| crystal | symmetry | case | functional | result |
|---|---|---|---|---|
| Ba4Ge3O10 | I4/mmm | on the lattice of Ba4Sn3O10 | LDA | density of states within about 0.4 eV of the Fermi energy 0.293 states/eV per atom |
| MoTeS4 | P2/m | - | vdW-DF-cx | density of states within about 0.4 eV of the Fermi energy 0.530 states/eV per atom; electron spin polarization in an energy window around EF 8.18 %; maximum spin magnetic moment on a single atom 1.222 Bohr magnetons |
| Sc3RhZn2 | P4/mmm | - | WC | density of states within about 0.4 eV of the Fermi energy 0.720 states/eV per atom |
| hcp Sc | P63/mmc | - | BLYP | density of states within about 0.4 eV of the Fermi energy 1.797 states/eV per atom |